Simulation summary

CsMnOsO6 (cesium manganese osmium oxide) (P-31m) by PBEsol -> energy of formation -1.35 eV per atom
calcite-type AlBO3 (R-3c) by PBEsol (remark: doubtful: two programs disagree under PBEsol) -> refractive index at 193 nm 2.176, extinction coefficient at 193 nm 0.021
Sc3Ga2Al2N7 (scandium gallium aluminum nitride) (R3m) by PBEsol -> mean electron mass 0.38 electron masses
C27H22N2O (P-1), under an applied pressure of 1 GPa by DD-r2SCANH -> computed band gap 3.35 eV